Simulation summary

Compound  Space group  System  Method  ΔH<sub>f</sub> [eV per atom]
BiTeSe<sub>4</sub>  P-1, No. 2  isolated sheet, 1L  r²SCAN+D3(BJ)  0.01